Simulation summary

crystal & system & functional & remark & result \\
\hline
gas-phase reaction ZnMe(OEt) → ZnHMe + MeCHO & - & transition-state theory on ωB97M-V//PBE0-D3(BJ) & not checked against measurements & log10[k∞(200 °C)/s⁻¹] -2.6; log10[k∞(300 °C)/s⁻¹] 0.3; log10[k∞(400 °C)/s⁻¹] 2.3 \\
4H-SiC (11-20), clean & S atom (bonded to H and C, and to Si of the surface) of intact adsorbed EtSH, coverage = 0.93/nm2 & r2SCAN on r2SCAN+rVV10 geometries & at best metastable, as a reacted form is lower & Bader charge on S in the ground state -0.08 e; Bader charge on core-ionised S, counting the hole's positive charge -0.17 e; number of electrons gained by the adsorbate on core-hole formation from Bader analysis, which overestimates the charge transfer 0.34 \\
gas-phase protolysis MoH(CH3O)Cp2 + CH3OH → Mo(CH3O)2Cp2 + H2 & - & PBE0-D3(BJ)//ωB97X-D3(BJ) & the same calculation in ωB97M-V missed its lab check on activation energies & enthalpy of the singlet transition state relative to the separated reactants at 298 K 190.8 kJ/mol \\
gaseous Te(OMe) & name: methoxotellurium & G0W0@ωB97X-D3(BJ)//ωB97X-D3(BJ) & not checked against measurements & ionisation energy of occupied level 1, counted from the highest, degenerate levels grouped 8.2 eV; ionisation energy of occupied level 2, counted from the highest, degenerate levels grouped 8.6 eV; ionisation energy of occupied level 3, counted from the highest, degenerate levels grouped 9.1 eV; ionisation energy of occupied level 4, counted from the highest, degenerate levels grouped 11.1 eV; ionisation energy of occupied level 5, counted from the highest, degenerate levels grouped 11.8 eV; ionisation energy of occupied level 6, counted from the highest, degenerate levels grouped 15.0 eV \\
Co/1T-ZrS2 monolayer (single adatom) & - & transition-state theory on HSE06//r2SCAN+rVV10 with r2SCAN+rVV10's prefactor & the same calculation in r2SCAN+rVV10 missed its lab check on barriers; the program warned about an electronic state; may depend on the cell and k-mesh; assumes that the spin changes freely along the path & site-to-site jump frequency per path along the easiest direction at 25 °C 7500 s⁻¹; site-to-site jump frequency per path along the easiest direction at 100 °C 450000 s⁻¹; site-to-site jump frequency per path along the easiest direction at 250 °C 4.8e+07 s⁻¹; site-to-site jump frequency per path along the easiest direction at 400 °C 6.4e+08 s⁻¹ \\
bare NiSi(010), in the setting Pnma, whose b is the shortest axis & Al atom (bonded to 2 C, and to Si of the surface) of intact adsorbed AlHMe2, coverage 0.89 per nm² & r2SCAN on r2SCAN+rVV10 geometries & the thin slab distorts; the surface is metastable, as it has a lower form; partly dissociated, with a bond stretched by over 18%; at best metastable, as a reacted form is lower & Bader charge on Al in the ground state 2.15 e; Bader charge on core-ionised Al, counting the hole's positive charge 1.46 e; number of electrons gained by the adsorbate on core-hole formation from Bader analysis, which overestimates the charge transfer 1.31 \\
the gas-phase protolysis PtF6 + CH3CH(CH3)OH → Pt(CH3CH(CH3)O)F5 + HF & - & ωB97M-V//ωB97X-D3(BJ) & this method missed its lab check on transition metals' reaction enthalpies; a species has a lower, rearranged form; strong spin-orbit coupling is left out & enthalpy of reaction at 298 K -169.6 kJ/mol; reaction Gibbs free energy (T = 100 °C, p = 1 bar) -168.8 kJ/mol; reaction Gibbs free energy (T = 200 °C, p = 1 bar) -168.2 kJ/mol; reaction Gibbs free energy (T = 300 °C, p = 1 bar) -167.7 kJ/mol; reaction Gibbs free energy (T = 400 °C, p = 1 bar) -167.3 kJ/mol \\
GaN:F (P6₃mc) with [F] = 6.1×10²⁰ cm⁻³ (1.39% of N sites) & periodic array of neutral dopants, undoped r2SCAN lattice, site symmetry m, no SOC & LAK on r2SCAN geometries & not checked against measurements; another form is close in energy, and other methods may prefer it & EV(doped) − EV(undoped) with the host cores aligned -0.038 eV; valence-band-edge spectral weight after doping 95 %; F share of the VB edge 0.1 %; change in CBM energy due to doping, with the host atom cores as reference 0.161 eV; unfolded spectral weight of the conduction band minimum 85 %; F character at the bottom of the conduction band 0.6 % \\
gaseous CHCCHCCO & 10 Pa diluted in 100 Pa N2 & unimolecular rate theory on ωB97M(2)//PBE0-D3(BJ) & the same calculation in ωB97M-V missed its lab check on main-group rates; faster routes may be missing & log10 of an upper bound on the total one-step unimolecular decomposition rate in s⁻¹ at 100 °C -32.2; log10 of an upper bound on the total one-step unimolecular decomposition rate in s⁻¹ at 200 °C -21.8; log10 of an upper bound on the total one-step unimolecular decomposition rate in s⁻¹ at 300 °C -15.1; log10 of an upper bound on the total one-step unimolecular decomposition rate in s⁻¹ at 400 °C -10.3; temperature at which the upper bound on the total single-step unimolecular decomposition rate constant reaches 0.01 s⁻¹ 700 °C \\
gas-phase oxidative addition of H2 to CoH(PF3)3 to form CoH3(PF3)3 & - & transition-state theory with Eckart tunneling on r2SCAN-D4//ωB97X-D3(BJ) & the same calculation in ωB97M-V missed its lab check on rates; in ωB97M-V at 300 °C it's limited by collisions, so only an upper bound; overstated, as the saddle lies below the reactants; may be far slower at low pressure & log₁₀ of the second-order rate constant (cm³ molecule⁻¹ s⁻¹) in the infinite-pressure limit at 100 °C -8.8; log₁₀ of the second-order rate constant (cm³ molecule⁻¹ s⁻¹) in the infinite-pressure limit at 200 °C -8.8; log₁₀ of the second-order rate constant (cm³ molecule⁻¹ s⁻¹) in the infinite-pressure limit at 300 °C -8.7; log₁₀ of the second-order rate constant (cm³ molecule⁻¹ s⁻¹) in the infinite-pressure limit at 400 °C -8.7 \\
CH3NH2* → CH3* + NH2* on Al-terminated Ni2Al3(10-11) & - & rev-vdW-DF2 & - & transition-state C–N bond length for the bond being broken 2.27 Å; transition-state imaginary-mode wavenumber with immobile slab atoms, sign dropped 551 1/cm; net Bader charge of the adsorbate at the transition state -0.62 e; ZPE correction to Ea,fwd -0.21 eV \\
decomposition of adsorbed Mo(acac)3 to adsorbed Mo(acac)2 and adsorbed acetylacetonate on the molybdenum (110) surface precovered with 9.1 hydrogen atoms per square nanometer & 1.75 nm² cell, acac: acetylacetonate & r2SCAN+rVV10//rev-vdW-DF2 & the same calculation in rev-vdW-DF2 missed its lab check on clean surfaces' barriers & ETS − EIS, with the adsorbed reactant as initial state 0.49 eV; Ea,app (from the gas-phase reactant) -5.21 eV \\
gas-phase dissociation AsMe2(OiPr) → AsMe2 + OiPr & - & CCSD(T)//ωB97X-D3(BJ) & not checked against measurements & 0 K bond dissociation energy 3.24 eV \\
alpha-quartz silica & K_i-Ga_Si complex, charge +1, spin 1/2, about C1 symmetry, nucleus: Si with 4 O at 1.59 to 1.69 Å, 1.69 Å from the atom with the most spin & DD-PBE0 on HSE06 geometries & HSE06, which gave the structure, may spread the hole too far; the isotropic part lacks core polarization & ²⁹Si Fermi contact term 30.0 MHz; ²⁹Si anisotropic hyperfine parameter b (with A∥ = a + 2b) -0.75 MHz \\
CH3CH(CH3)NCHCHNC(CH3)CH3 + O → CH3CH(CH3)NCHCNC(CH3)CH3 + OH reaction with all species adsorbed on Ni(111) & - & harmonic transition-state theory on r2SCAN+rVV10//rev-vdW-DF2 & the same calculation in rev-vdW-DF2 missed its lab check on barriers & base-10 logarithm of the per-site forward rate constant in s⁻¹ at 200 °C and unit coverages 5.6; base-10 logarithm of the per-site forward rate constant in s⁻¹ at 300 °C and unit coverages 7.0; base-10 logarithm of the per-site forward rate constant in s⁻¹ at 400 °C and unit coverages 8.0; log10 of the reverse reaction rate per site in s⁻¹ at unit coverages and 300 °C 4.7 \\
c-indium oxide & Se_O center, charge +1, spin 1/2, about C1 symmetry, nucleus: O with 4 In at 2.17 to 2.26 Å, 3.31 Å from the atom with the most spin & r2SCAN on HSE06 geometries & this charge is never the stable one; in a test radical the isotropic part was over 25% off the all-electron value & ¹⁷O Fermi contact term -16.7 MHz; anisotropic part b of the ¹⁷O hyperfine interaction (A∥ = a_iso + 2b) -6.44 MHz \\
reconstructed a-Al2O3 surface with OH, where F has displaced OH at 3.6 per square nanometre & recoil ejection of AlF from the surface, outward kick normal to the surface on all of AlF including shared ligands, 4 Al-O and 1 F-Al bonds to the surface, Al 2.39 Å below the highest atom, A = 1.11 nm², T = 0 K & r²SCAN & not checked against measurements; a learned potential made the glass & frozen-fragment dissociation energy for loss of neutral AlF 13.76 eV \\
amorphous In-Ga-Zn oxide (In:Ga:Zn = 3:1:1) & In atom (bonded to 6 O at 2.05 to 2.36 Å), defect-free, quenched sample 7 & r²SCAN & such values missed their lab check, which had only other elements; a learned potential made the glass & ¹¹⁵In quadrupolar coupling constant C_Q 286 MHz; EFG asymmetry parameter η 0.53 \\
(110) surface of RuAl with 4.0 terrace F per nm² & etch step *RuF3 + *F → RuF4(g) (the Ru is an adatom, and takes F from the terrace), lateral cell area of 1.00 nm² & r2SCAN+rVV10 & not checked against measurements; a structure isn't fully relaxed; r2SCAN+rVV10's magnetism here may be an artefact; the open-shell product is less sure & product desorption energy from the most stable adsorption geometry found 5.58 eV \\
amorphous oxide of Ga and Zn in the atomic ratio 5:1 & O atom (bonded to 3 Ga; 3.03 Å from the defect) at interstitial H (charge -1; as H on metal; nearest metals Ga at 1.6 Å, Ga at 2.3 Å, Ga at 2.6 Å, Ga at 3.0 Å and Ga at 3.2 Å) & HSE06 on r2SCAN geometries & such values missed their lab check; a learned potential made the glass; usually not the lowest form at this charge & ¹⁷O QCC (C_Q) 5.82 MHz \\
hydroxylated monoclinic HfO2(001), with 7.6 bridging OH per nm² & Cl atom (bonded to Al, and to Hf of the surface) of intact adsorbed AlCl3, coverage 0.95 per nm² & r2SCAN ΔSCF on r2SCAN+rVV10 geometries & its lab check passed, but had no case like this; at best metastable, as a reacted form is lower & binding energy Eb of the chlorine 2p3/2 level with respect to the vacuum level of the surface without adsorbates (calibrated to one measured line) 204.43 eV \\
GaAs (001) (beta2(2x4) reconstruction, otherwise clean) & reaction C(CH3)3* → H* + CH2C(CH3)2(g) (β-hydride elimination; the group's β H atom goes to the Ga atom that bore the alkyl) at a threefold atom at the trench's edge and the dimer atom that it bears (Ga-C(CH3)3 and bare As), 2.55 nm² slab cell & transition-state theory on rev-vdW-DF2//r2SCAN+rVV10 & not checked against measurements & log10 k (k in s⁻¹) at 400 °C 6.4; log10 k (k in s⁻¹) at 550 °C 7.9; log10 k (k in s⁻¹) at 700 °C 8.9 \\
adsorbate-free MgO(100) & ordered monolayer of the sulfonic acid C18H38O3S (R-SO3H → RSO3* + H*, R = octadecyl, H* on a surface anion), molecular coverage 4.55 nm⁻², 2 per periodic cell & optB88-vdW on rev-vdW-DF2 geometries & not checked against measurements & grafting energy per molecule from the vapour onto the ungrafted surface (favourable when negative) -4.25 eV \\
wet-etch cleavage of the Si-C bond of Si(OH)3-CH2F by F⁻ in water (cluster stand-in for an as-deposited or plasma-exposed low-k film) & 3 additional explicit water molecules, 1 M etchant, associative mechanism & ωB97M-V/SMD//B3LYP-D4 & this method missed its lab check & electronic energy of the entrance-channel complex relative to the separated-reactant asymptote -63.7 kJ/mol; electronic energy of transition state 1 (silicon–fluorine bond formation) referenced to the infinitely separated reactants -42.5 kJ/mol; electronic energy of the intermediate adduct with respect to the isolated reactants -59.6 kJ/mol; electronic energy ΔEel of the second TS (H transfer with rupture of the Si–C bond) referenced to the infinitely separated reactants 56.0 kJ/mol; ΔE_elec of the product complex vs. separated reactants -149.7 kJ/mol \\